DFT results

wurtzstannite Cu$_2$ZnSnS$_4$, oxygen dopant on a sulfur site (site 3 of 3), on 1 of 16 sublattice sites; PBEsol (remark: doubtful: this method may have relaxed the cell to another structure than the given one); energy of substitution -0.50 eV
trigonal Au$_6$GeBi$_2$ (P$\bar{3}$), magnesium dopant on a bismuth site, on 1 of 6 sublattice sites; HSE06; energy of substitution -1.16 eV
monoclinic Bi$_3$AsSe$_3$ (P2$_1$/m), tellurium dopant on a selenium site (site 1 of 3), on 1 of 12 sublattice sites; LDA (remark: doubtful: it includes the strain energy of another functional's geometry); energy of substitution 0.14 eV
Cu2B2SSe3 (C2), Ag substituting for Cu, 1 in 8; PET-OMat-S (machine-learned potential); energy of substitution 0.58 eV
orthorhombic HfNbTi$_2$O$_8$ (Pmm2), fluorine dopant on an oxygen site (site 8 of 8), on 1 of 16 sublattice sites; LDA (remark: doubtful: it includes the strain energy of another functional's geometry); energy of substitution 0.15 eV
cubic Ca$_6$In$_2$O (Fm$\bar{3}$m), sulfur dopant on an oxygen site, on 1 of 4 sublattice sites; PBEsol; energy of substitution 2.61 eV
NaCl-type InTe, zirconium dopant on an indium site, on 1 of 16 sublattice sites; r2SCAN; energy of substitution -1.08 eV
V3Al (P4/mmm), Cr substituting for V (9-fold site), 1 in 24; PBEsol; energy of substitution 0.33 eV
zinc-blende InSb, gadolinium dopant on an indium site, on 1 of 16 sublattice sites; r2SCAN; energy of substitution -0.57 eV
monoclinic BaCaMg (C2/m), sodium dopant on a calcium site, on 1 of 12 sublattice sites; HSE06; energy of substitution 0.11 eV
cubic VIr$_3$ (Pm$\bar{3}$m), tungsten dopant on an iridium site, on 1 of 24 sublattice sites; BLYP (remark: doubtful: it includes the strain energy of another functional's geometry); energy of substitution 0.47 eV
rhombohedral MgLaPd$_4$In$_2$ (R$\bar{3}$m), lithium dopant on a magnesium site, on 1 of 4 sublattice sites; PBEsol; energy of substitution 0.32 eV
monoclinic CsHf$_2$Br$_9$ (P2/c), selenium dopant on a bromine site (site 2 of 5), on 1 of 36 sublattice sites; r2SCAN; energy of substitution 2.37 eV
rhombohedral NaInSe$_2$ (R$\bar{3}$m), mercury dopant on an indium site, on 1 of 7 sublattice sites; PBEsol; energy of substitution 1.97 eV
triclinic AuSbS$_2$ (P$\bar{1}$), hafnium dopant on an antimony site, on 1 of 8 sublattice sites; HSE06 (remark: doubtful: it includes the strain energy of another functional's geometry); energy of substitution -2.15 eV
SnGe9 (Cm), B substituting for Ge (site 4 of 5), 1 in 27; HSE06; energy of substitution 1.20 eV